| crystal | symmetry | theory | result |
|---|---|---|---|
| BaYAuTe2S | Cmcm | r2SCAN+rVV10 | first-neighbor distance r(Au–S) 2.56 Å; first-neighbor distance r(Au–Te) 2.75 Å; first-neighbor distance r(Y–S) 2.86 Å; first-neighbor distance r(Ba–S) 3.20 Å |
| Na4ScNp3S8 | R-3m | DFT-r2SCAN | first-neighbor distance r(Sc–S) 2.66 Å; first-neighbor distance r(Np–S) 2.79 Å; first-neighbor distance r(Na–S) 2.90 Å |
| FrHCl6 | C2/m | r2SCAN+rVV10 | first-neighbor distance r(H–Cl) 1.55 Å; smallest chlorine–chlorine separation d_min 2.04 Å; first-neighbor distance r(Fr–Cl) 3.59 Å |
| Tl3TbBi2Te6 | C2/m | r2SCAN+rVV10 | first-neighbor distance r(Tb–Te) 3.10 Å; first-neighbor distance r(Bi–Te) 3.14 Å; first-neighbor distance r(Tl–Te) 3.39 Å |
| C9H7Mo2N7O6 | P-1 | r2SCAN+rVV10 | first-neighbor distance r(N–H) 1.03 Å; first-neighbor distance r(C–H) 1.08 Å; first-neighbor distance r(C–N) 1.30 Å; smallest nitrogen–nitrogen separation d_min 1.31 Å; smallest carbon–carbon separation d_min 1.38 Å; first-neighbor distance r(Mo–O) 1.69 Å |
| C8H24N4P4 | I41/a | r2SCAN+rVV10 | first-neighbor distance r(C–H) 1.09 Å; first-neighbor distance r(P–N) 1.59 Å |
| Ba4Pt2Ag5 | P2/m | DFT-r2SCAN | smallest platinum–platinum separation d_min 2.69 Å; smallest silver–silver separation d_min 2.77 Å; first-neighbor distance r(Pt–Ag) 2.77 Å; first-neighbor distance r(Ba–Pt) 3.25 Å |
| TaNb2Ru5B2 | P4/mbm | DFT-r2SCAN | first-neighbor distance r(Ru–B) 2.18 Å; first-neighbor distance r(Ta–Ru) 2.63 Å; first-neighbor distance r(Nb–B) 2.70 Å |